A Bi substitutional on Te (BiTe) (site 3 of 3) in Ag2BaSiSTe3 (P1) (8.33% Bi-doped) was studied in DFT (r2SCAN), where its a-axis length equals 6.528 Å, its unit-cell parameter b equals 6.867 Å, its c lattice constant equals 7.012 Å, its ⟨dNN⟩ (dopant site, 3-fold coordination) equals 2.809 Å and its change in cell volume per atom equals 0.214 %.